First-principles data

| Crystal | Symmetry | Method | Formation energy per atom [eV per atom] |
|---|---|---|---|
| BaRuN3 | Cmcm | PBEsol | -0.37 |
| SmTlTe2 | R-3m, no. 166 | PET-OMat-S (machine-learned potential) | -1.09 |